DFT results

1. HfO2 (space group Pca21), F on O's site next to a vacancy of O, charge 0, spin 1/2, on the O site with 3 Hf at a mean 2.10 Å and the O site with 4 Hf at a mean 2.18 Å, about C1 symmetry, nucleus: Hf with 6 O at 2.06 to 2.22 Å, 3.25 Å from the atom with the most spin: DFT-HSE06 (remark: hardly checked against measurements for such a metal; the electron may be partly the host's own; the orbital term is left out, and may be large; the isotropic part lacks core polarization) principal ¹⁷⁷Hf hyperfine value (smallest in size) 5.98 MHz, principal ¹⁷⁷Hf hyperfine value (middle in size) -7.46 MHz, principal ¹⁷⁷Hf hyperfine value (largest in size) -14.0 MHz